DFT results

Task: estimate the r²SCAN result for MgZr4Pd5 (space group P4/mmm).
Answer: reflectivity at 450 nm 31 %, reflectivity at 550 nm 51 %, reflectivity at 633 nm 67 % and reflectivity at 650 nm 69 %

Task: estimate the r2SCAN shifted to the HSE06 gap result for NbAlSr₄O₈ (space group P2₁/c, #14).
Answer: n(589 nm) for E ⊥ bc 1.90, refractive index for 589 nm light polarised parallel to the b-axis 1.93 and n_c(589 nm) 1.93

Q: What does r²SCAN give for Sr₃O₆S (space group Cmc2₁, #36)?
A: The c-axis electron effective mass is 0.46 m_0, the electron mass parallel to the a-axis is 0.54 m_0 and the electron effective mass m_e* along the b direction is 0.56 m_0.

Task: estimate the r²SCAN result for Ag2Au6Sb (space group C2/m).
Answer: Sb 5p orbital occupancy per atom 3.5 and centroid of the occupied Sb 5p PDOS (E_F = 0) -4.01 eV

Task: estimate the r2SCAN+rVV10 result for C₅H₁₃NO (space group P2₁/c, #14).
Answer: absolute value of the nuclear quadrupole coupling constant of nitrogen 4.09 MHz and highest nuclear quadrupole resonance frequency of nitrogen 3.36 MHz

Q: What does r²SCAN give for CuFeSb (space group R3m, #160)?
A: The volume per atom is 16.7 Å³/atom.

Q: What does r2SCAN+SOC give for HfLa₂CaO₆ (space group R3, #146)?
A: The valence-band spin splitting Δ_v is 9 meV, the energy separation of the spin-split conduction bands is 0.00 meV and the CB spin-splitting coefficient α is 0.05 eV Å.

Q: What does r²SCAN give for Y₅Si₃C (space group P6₃/mcm, #193)?
A: The ρλ along the worst axis is 65.1 ×10⁻¹⁶ Ω m².